DFT results

With N12, we obtain for MgSi2O5 in Cmcm, orthorhombic a calculated smallest direct gap of 5.475 eV.
With MACE-MPA-0 (machine-learned potential), we obtain for K3Ta2SbO9 in P-3m1 a volume of 13 A^3/atom.